compound	theory	remark	closest F(ads)–Ti(surf) contact [Å]	closest Si(ads)–Ti(surf) contact [Å]	closest I(ads)–Ti(surf) contact [Å]	r(F–Si) within the adsorbate [Å]	r(Si–I) within the adsorbate [Å]
SiFI2 adsorbed on Si/Ti-terminated Ti5Si3(0001)	rev-vdW-DF2	the program warned about an electronic state	2.37	2.59	2.98	1.68	2.56